Calculated properties

Within PBE, hexagonal Nd₅Tl₄ (space group No. 193) is found to have a mass density of 9.20 g/cm3, an E_hull (compound itself excluded from the hull) of 6 meV atom⁻¹ and a total DOS at the Fermi energy of 1.17 per eV per atom.
orthorhombic Ba₄CoNbO₈ (space group No. 65) was studied in r2SCAN, where its mass density equals 6.21 g/cm3, its E_hull (compound itself excluded from the hull) equals -18 meV atom⁻¹ and its E_coh equals 5.78 eV per atom.
Within r2SCAN+rVV10, monoclinic MoBr₂F (space group No. 12) is found to have a mass density of 4.94 g/cm3, an E_hull (compound itself excluded from the hull) of -2 meV atom⁻¹ and an E_coh of 3.84 eV per atom.
Within PBE, OsInGa2 (space group P42/mnm) is found to have a mass density of 9.36 g/cm3, an E_hull (compound itself excluded from the hull) of 69 meV atom⁻¹, an E_coh of 4.09 eV per atom and a total DOS at the Fermi energy of 0.02 per eV per atom.
Within r2SCAN, Ta3Ni4Ir3Pt2 (space group P-1) is found to have a mass density of 17.40 g/cm3, an E_coh of 6.83 eV per atom and a total DOS at the Fermi energy of 0.40 per eV per atom.
Within r2SCAN, rhombohedral Sr₂GaMoO₆ (space group No. 148) is found to have a mass density of 6.02 g/cm3, an E_hull (compound itself excluded from the hull) of 25 meV atom⁻¹, an E_coh of 5.55 eV per atom and a total DOS at the Fermi energy of 0.12 per eV per atom.
Within r2SCAN+rVV10, trigonal Mg(BF₄)₂ (space group No. 164) is found to have a mass density of 2.97 g/cm3, an E_hull (compound itself excluded from the hull) of 38 meV atom⁻¹ and an E_coh of 5.23 eV per atom.
Within r2SCAN, SrTa2O6 (space group P-31m) is found to have a mass density of 6.98 g/cm3, an E_hull (compound itself excluded from the hull) of 36 meV atom⁻¹ and an E_coh of 7.12 eV per atom.
Within r2SCAN+U, Magnéli phase V₄O₇ is found to have a mass density of 4.71 g/cm3 and an E_hull (compound itself excluded from the hull) of 1 meV atom⁻¹.
Within r2SCAN, tetragonal LaOF (space group No. 129) is found to have a mass density of 5.97 g/cm3, an E_hull (compound itself excluded from the hull) of -58 meV atom⁻¹ and an E_coh of 6.71 eV per atom. In the lab, LaOF (CaF2 type, Fm-3m) shows a density of 6 g/cm³ (X-ray density from lattice constants, X-ray diffraction).
monoclinic TiTaS₄ (space group No. 12) was studied in r2SCAN+rVV10, where its mass density equals 5.10 g/cm3, its E_hull (compound itself excluded from the hull) equals 1 meV atom⁻¹, its E_coh equals 5.63 eV per atom and its total DOS at the Fermi energy equals 0.37 per eV per atom.
Within PBE, NaBeSb (space group P63/mmc) is found to have a mass density of 3.63 g/cm3, an E_hull (compound itself excluded from the hull) of 43 meV atom⁻¹ and an E_coh of 2.68 eV per atom. Experiment gives it a density of 3.71 g/cm³ (Ni2In type, directly measured density).
rhombohedral Li₃SrMnN₃ (space group No. 148) was studied in PBE, where its mass density equals 3.63 g/cm3, its E_hull (compound itself excluded from the hull) equals -15 meV atom⁻¹ and its E_coh equals 3.91 eV per atom.
Within r2SCAN+U, tetragonal InF (space group No. 129) (spin polarisation off) is found to have a mass density of 5.58 g/cm3 and a total DOS at the Fermi energy of 0.02 per eV per atom.
LiCuFe2Te2Se2 (space group P2221) was studied in PBEsol, where its mass density equals 5.34 g/cm3 and its total DOS at the Fermi energy equals 0.24 per eV per atom.
cubic AgNiCrF₆ (space group No. 216) was studied in r2SCAN+U, where its mass density equals 4.68 g/cm3 and its E_hull (compound itself excluded from the hull) equals 36 meV atom⁻¹.